Computed values

We ran PBEsol on r²SCAN geometries on Cu migration by the vacancy mechanism in OsAl (Pm-3m) (on Os's site, paired with a vacancy of Os, rich limits set by the pure elements or spontaneous vacancies, ignoring other compounds) (remark: the same calculation in r2SCAN missed its lab check; an upper bound; diffusion in real samples may be far faster) and found that its activation energy of diffusion with equilibrium vacancies, Os-rich is 4.29 eV and its activation energy of diffusion with equilibrium vacancies, Al-rich is 3.59 eV.
When the reaction Ni(dmap)2(g) + 2 BH3(g) → Ni(s) + 2 BH2OCH(CH2N(CH3)2)(CH3)(g) + H2(g) (dmap: 1-dimethylamino-2-propoxide) is calculated with optB88-vdW//rev-vdW-DF2 (remark: this method missed its lab check, putting depositions too far uphill), the reaction energy (electronic) is -4.37 eV, the Gibbs free energy of reaction at 200 °C and 1 bar partial pressure of each gas is -4.20 eV, the Gibbs free energy of reaction at 300 °C and 1 bar partial pressure of each gas is -4.18 eV and the Gibbs free energy of reaction at 400 °C and 1 bar partial pressure of each gas is -4.17 eV.
We ran r²SCAN+rVV10 on a surface Hf atom (bonded to 5 O, F and H; 3.4 Å below the adsorbate-free surface's top heavy atom) beside intact adsorbed SiHMe3 on amorphous HfO2 with 6.7 F per nm² (coverage 0.84 per nm²) (remark: one small patch, and a learned potential made the glass; the surface is metastable, as it has a lower form) and found that its shortest Hf–O bond length is 1.96 Å, its maximum bond distance r_max(Hf–O) is 2.50 Å, its hafnium–fluorine bond length is 2.10 Å and its hafnium–hydrogen bond length is 2.18 Å.
We ran r²SCAN with semicore states on an O atom (bonded to 1 In and 2 Ga at 1.78 to 2.05 Å) in amorphous In-Ga oxide (In:Ga = 1:2) (defect-free, quenched sample 7) (remark: such values missed their lab check; a learned potential made the glass) and found that its ¹⁷O quadrupolar coupling constant C_Q is 4.81 MHz.
We ran optB88-vdW//rev-vdW-DF2 on the surface reaction CO(ads) → C(ads) + O(ads) on Si-terminated NiSi2(111) with 15.6 Si per nm² preadsorbed (simulation cell of 1.15 nm² in the surface plane) (remark: the same calculation in rev-vdW-DF2 missed its lab check on clean surfaces' barriers; the barrier may be too high, as the path starts above the reactants' lowest state; the surface itself rearranges) and found that its transition-state energy relative to the adsorbed reactant is 0.80 eV and its E_TS relative to the gas-phase reactant is 0.66 eV.
We ran HSE06 on an interstitial Ge atom (Ge_i) in zincblende AsGa (F-43m) (in the lowest-energy configuration along its migration path) (remark: the same calculation in r2SCAN missed its lab check) and found that its Ω_rel at q = 0 is 29.0 Å^3.
We ran harmonic transition-state theory on RPBE//rev-vdW-DF2 on Cp ligand loss, Al(N(CH3)2)2(C5H5)(ads) → Al(N(CH3)2)2(ads) + C5H5(ads), on the Al-terminated NiAl(100) surface (remark: an adsorbate's ring lies on the surface, and has nearly left its metal) and found that its 200 °C forward rate constant, log10(k/s⁻¹) is 8.8, its 300 °C forward rate constant, log10(k/s⁻¹) is 10.0 and its 400 °C forward rate constant, log10(k/s⁻¹) is 10.9.
When a surface Co atom (bonded to 9 Co, and to O of the adsorbate; 0.1 Å above the adsorbate-free surface's top heavy atom; one of 3 alike) beside intact adsorbed CF3COOH on clean Co(0001) (coverage 1.19 × 10¹⁴ cm⁻²) is calculated with PBEsol ΔSCF on r²SCAN+rVV10 geometries (remark: its lab check passed, but had no case like this; about the mean of a spin-split line), the ΔBE(Co 2p3/2) vs. the substrate peak is -0.22 eV.
When O at a vacancy of Pt near Pt on Al's site in trigonal Al3Pt2 (P-3m1) (replacing one 1a Al atom) is calculated with r²SCAN + defect scattering theory (remark: not checked against measurements), the orientationally averaged specific residual resistivity (dilute limit) is 48.4 μΩ cm per at.%, the specific residual resistivity along the a axis (dilute limit) is 36.6 μΩ cm per at.% and the Δρ_0,c per at.% in the dilute limit is 72.2 μΩ cm per at.%.
We ran r²SCAN on vacancy-mediated La diffusion in tetragonal N3Nb4 (I4/mmm) (substituting for Nb, as a complex with a vacant Nb site) (remark: this method missed its lab check) and found that its extrinsic diffusion activation energy (fixed vacancy concentration) is 3.23 eV.
We ran rev-vdW-DF2 on SiH2Cl2(ads) → SiH2Cl(ads) + Cl(ads) on Si-terminated tetragonal WSi2(112), CH3-precovered at 4.8 nm⁻² (simulation cell of 1.24 nm² in the surface plane) (remark: this method missed its lab check on clean surfaces' barriers; the barrier may be too high, as the path starts above the reactants' lowest state; the layer rearranges into a higher form than its reference, and a lower one may exist) and found that its transition-state energy relative to the adsorbed reactant is 1.57 eV, its E_TS relative to the gas-phase reactant is 1.31 eV and its change in transition-state energy from the clean surface, with both energies relative to the gas is 1.21 eV.
We ran HISS on the S-vacancy pair (S_O–V_Ga) in monoclinic Ga2O3 (Ga site with 4 O neighbours at a mean 1.84 Å and O site with 3 Ga neighbours at a mean 1.87 Å, magnetic moment 0 μ_B at q = +1 and 1 μ_B at q = 0) (remark: one charge is never the lowest (negative U); the same atoms are lower as another defect; a lower electronic state was found; it has rearranged away from the named sites; such values missed their lab check) and found that its vertical photoionisation energy for electron release from charge state 0 is 4.08 eV.
When a native Zr interstitial (Zr_i) in monoclinic O2Zr (spin magnetic moments of 0 and 1 μB in charge states +4 and +3, respectively) is calculated with HSE06 (remark: an unsure charge correction; from an extrapolated curve; such barriers missed their lab check, and real ones can be far lower), the classical thermal barrier for electron capture from the 1D configuration-coordinate model, starting charge state +4 is 0.73 eV.
When a 6-layer stack of MoS2 in AbA BcB CaC AbA BcB AbA stacking (sites lettered from the bottom, anions in capitals) is calculated with HSE06-D3(BJ) on r²SCAN+rVV10 geometries (remark: not checked against measurements), the ΔV (top vacuum − bottom vacuum) is -154.9 mV and the vertical 2D polarization (up is positive) is -1.372 pC/m.
We ran LAK on r²SCAN geometries on an O atom (bonded to 2 In and 2 Zn; 2.67 Å from the defect) at an O vacancy (charge 0; the missing O was bonded to 3 In and 1 Zn; nearest metals In at 2.0 Å, Zn at 2.4 Å, In at 2.5 Å, In at 2.5 Å and In at 3.0 Å) in amorphous In-Ga-Zn oxide (In:Ga:Zn = 1:3:6) (remark: such values missed their lab check; a learned potential made the glass; it may ionize in a larger cell) and found that its ¹⁷O quadrupolar coupling constant C_Q is -1.70 MHz.
When one H2 molecule in amorphous Hf2Si2O5N2 (at one cell's lowest site, centred 2.5 Å from the nearest atom of the undisturbed glass, closest contact H to O 2.47 Å, at rest) is calculated with r²SCAN+rVV10 (remark: a learned potential made the glass), the highest harmonic vibrational wavenumber of the guest in the rigid glass is 4350 cm^-1, the 2nd highest harmonic frequency from the guest-only partial Hessian is 570 cm^-1, the harmonic vibrational frequency of the guest's 3rd highest mode with the glass atoms frozen is 510 cm^-1, the ω_harm of the guest (4th highest mode, fixed host) is 390 cm^-1, the ω_harm of the guest (5th highest mode, fixed host) is 340 cm^-1 and the ω_harm of the guest (6th highest mode, fixed host) is 220 cm^-1.
We ran r²SCAN+rVV10 on r²SCAN geometries on one Ag interstitial in organosilicate glass (SiCOH) with one CH3 per Si (E_F − E_VBM = E_g/2) (remark: not checked against measurements; the glass is a bond-switching model) and found that its energetically favoured charge state is 1 e.
When Ni3Al (Pm-3m) (L12 structure, in shear on (111) along [1-10], other stresses relaxed) is calculated with PBEsol, the frequency of the softest non-translational phonon mode in a small supercell under 10.5% shear strain (negative values denote imaginary modes) is 1.85 THz.
We ran r²SCAN+rVV10 on the band of the Hf-Cl stretch of Cl bonded to Hf (mixed with the La-O stretch of O bonded to Hf and two La; one mode per cell) at the reacting site after the step HfCl4 → HfCl3* + Cl* on hexagonal-phase La2O3(0001), bare (lateral cell size 1.2 nm²) (remark: not checked against measurements; other bonds also changed, which the equation doesn't show; the product may have lower forms) and found that its IR intensity per cell from the dynamic dipole normal to the surface is 64 km/mol.
We ran r²SCAN+rVV10 on the etch step (*Si)(*SiH)Si(OH)2 + H2O(g) → (*SiH)Si(OH)3 + *SiH (H2O breaking the Si-Si back bond; once the site has reacted with 1 H2O) on slab of Si(110) whose top-layer atoms are each capped with one H (periodic slab with a lateral area of 1.25 nm²) and found that its vibrational zero-point correction to ΔE‡ with respect to the pre-reaction adsorption complex is -0.03 eV, its zero-point vibrational energy (ZPVE) contribution to the transition state energy relative to isolated reactants is 0.07 eV, its ZPE correction to the reactant adsorption energy is 0.1 eV and its zero-point vibrational energy (ZPVE) contribution to the reaction energy from isolated reactants to product is -0.02 eV.
When H interstitial in amorphous In-Sn-Zn-O (In:Sn:Zn = 3:1:2) (sample #2 (145 atoms), Fermi level at the CBM, relative to ½H2) is calculated with DD-PBE0 (remark: a learned potential made the glass; the activation energy is too high, to judge by measurements on In-Ga-Zn oxides), the combined formation (lowest) and long-range migration energy, E_f + E_b, in the +1 charge state is 0.01 eV.
When a Zn atom (neighbours O at 1.91, 1.96, 2.02 and 2.11 Å; nearest metal Zn at 2.77 Å; 2.35 Å from the defect) at interstitial H (charge +1; as a hydroxyl; nearest metals Zn at 2.2 Å, Zn at 2.4 Å, Zn at 2.4 Å, Zn at 2.5 Å and Zn at 3.2 Å) in amorphous In-Ga-Zn-O (In:Ga:Zn = 2:1:3) is calculated with r²SCAN (remark: such values missed their lab check; a learned potential made the glass; includes a lasting rearrangement of the glass), the ⁶⁷Zn quadrupolar coupling constant C_Q is -24.5 MHz and the η_Q is 0.51.
When tetragonal (P4mm) BaTiO3(001) sandwiched between short-circuited Pt(001) electrodes (17 cation planes thick, terminated by BaO, fcc platinum strained to the film, atomically sharp single-domain model, Ca in place of all outermost cations at the top interface, polarized away from the top interface, planes counted from the interface the polarization leaves) is calculated with r²SCAN+rVV10 (remark: not checked against measurements), the LDOS at E_F (cation plane 1) is 0.011 per eV per cation, the LDOS at E_F (cation plane 2) is 0.033 per eV per cation, the LDOS at E_F (cation plane 3) is 0.00039 per eV per cation, the LDOS at E_F (cation plane 4) is 0.0018 per eV per cation, the LDOS at E_F (cation plane 5) is 1.8e-05 per eV per cation and the LDOS at E_F (cation plane 6) is 0.00013 per eV per cation.
When an O atom (bonded to 1 In and 2 Zn; 3.81 Å from the defect) at interstitial H (charge +1; as a hydroxyl; nearest metals Ga at 2.4 Å, In at 2.6 Å, Zn at 2.9 Å, In at 3.1 Å and In at 3.2 Å) in amorphous In-Ga-Zn-O (In:Ga:Zn = 5:1:6) is calculated with HSE06 on r²SCAN geometries (remark: such values missed their lab check; a learned potential made the glass; the sign means little, as η is near 1), the ¹⁷O quadrupolar coupling constant C_Q is -3.32 MHz.